The band of the Mo-O stretch of O bonded to Ga and Mo (the higher in wavenumber of 2 such; one mode per cell) at the reacting site after the step O-MoO2Cl* + H2O → O-MoO2(OH)* + HCl (earlier: MoO2Cl2 binds at O-H and loses Cl as HCl) on amorphous InGaZnO4 with 6.9 OH/nm² (1.2 nm² cell) was studied in r2SCAN+rVV10 (remark: not checked against measurements; one small patch, and a learned potential made the glass; the product may have lower forms), where its infrared intensity (per cell, field normal to the surface) equals 96 km/mol.
Within DFT (PBEsol), the band of the torsion of CH3 bonded to N (mixed with the skeletal bend at Hf bonded to two Ge and three N; 4 modes per cell) at the reacting site after the step Hf(NMe2)4 → Hf(NMe2)3* + NMe2* on clean Ge(100)-p(2×2) with buckled dimers (1.3 nm² cell) (remark: not checked against measurements; another conformer than in r2SCAN+rVV10; the product may have lower forms) is found to have an infrared intensity (per cell, field normal to the surface) of 1.9 km/mol.
Within DFT (PBEsol), the band of the bend of OH bonded to Si (mixed with the motion of the slab's own bonds; Si-O stretch of OH bonded to Si; the lower in wavenumber of 2 such; 2 modes per cell) at the reacting site before the step O-HfCl3* + HCOOH → O-HfCl2(O2CH)* + HCl (earlier: HfCl4 binds at O-H and loses Cl as HCl) on α-cristobalite SiO2(101) with 4.9 single silanols per nm² (1.6 nm² cell) (remark: not checked against measurements; less sure, as it couples to atoms that were held; rough, from few k-points) is found to have an infrared intensity (per cell, summed over both in-plane directions) of 390 km/mol.
Within rev-vdW-DF2, the band of the Hf-O stretch of O bonded to C and Hf (mixed with the O-C stretch of CH3 bonded to O; 2 modes per cell) at the reacting site after the step Si-H* + Hf(OMe)4 → Si-Hf(OMe)3* + MeOH on H–Si(100)(2×1) with one Si–H bond per dimer atom (1.2 nm² cell) (remark: not checked against measurements; the product may have lower forms) is found to have an infrared intensity (per cell, field normal to the surface) of 2.4 km/mol.
Within DFT (PBEsol), the band of the Mo-C stretch of C bonded to three Mo and O (one mode per cell) at the reacting site after the step CoCp(CO)2 → Co(C5H5)(CO)* + CO* on bare Mo(110) (1.1 nm² cell) (remark: not checked against measurements; the product may have lower forms) is found to have an infrared intensity (per cell, field normal to the surface) of 0.2 km/mol.
Within DFT (PBEsol), the band of the umbrella of CH3 bonded to O (2 modes per cell) at the reacting site after the step N-H* + Si(nPr)(OMe)3 → N-Si(nPr)(OMe)2* + MeOH on (0001) surface of β-Si3N4 bearing 6.0 NH2 and 6.0 NH per square nanometer (1.5 nm² cell) (remark: not checked against measurements; the product may have lower forms) is found to have an infrared intensity (per cell, field normal to the surface) of 5.1 km/mol.
Within r2SCAN+rVV10, the band of the rock of CH3 bonded to N (the 2nd highest in wavenumber of 3 such; 3 modes per cell) at the reacting site after the step N-H* + Hf(NMe2)4 → N-Hf(NMe2)3* + HNMe2 on AlN(10-10), with one NH2 on each top Al and one H on each top N (0.9 nm² cell) (remark: not checked against measurements; noisy force constants; the product may have lower forms) is found to have an infrared intensity (per cell, field normal to the surface) of 3.8 km/mol.
Within DFT (PBEsol), the band of the antisymmetric N-C stretch of CH3 bonded to N (mixed with the rock of CH3 bonded to N; the lower in wavenumber of 2 such; one mode per cell) at the reacting site after the step Hf(NMe2)4 → Hf(NMe2)3* + NMe2* on clean (0001) surface of ruthenium (1.0 nm² cell) (remark: not checked against measurements; the product may have lower forms) is found to have an infrared intensity (per cell, field normal to the surface) of 0.0 km/mol.